Computed values

Formula; Space group; Theory; Calculated band gap Eg [eV]
Cu₂HgHfTe₄; Pma2, No. 28; HSEsol; 1.86